Simulation summary

DFT (r2SCAN) gives cubic ordered Cd0.75Hg0.25Te (space group P-43m) a κ_l,avg (300 K) of 1.910 W/(m K) and a mean κ_lat of the monoisotopic crystal at room temperature of 1.921 W/(m K).